First-principles data

r2SCAN meta-GGA run on additional H atom in a-Ir45Ta55, in one cell, at the most stable site, with nearby atoms Ta 1.90, Ta 1.96, Ta 2.09, Ta 2.11 Å away (remark: a learned potential made the glass) finished: lowest of the three local vibrational mode (LVM) frequencies of H in the frozen host = 894 cm-1, middle of the three H normal-mode frequencies in a rigid host = 1109 cm-1, highest of the three H vibrational frequencies with host atoms fixed = 1389 cm-1